Calculated properties

Compound  Symmetry  Functional  Valence spin splitting [meV]  Conduction spin splitting [meV]
tetragonal sodium molybdenum oxide Na$_4$MoO$_5$  I4  r2SCAN+SOC  0.00  47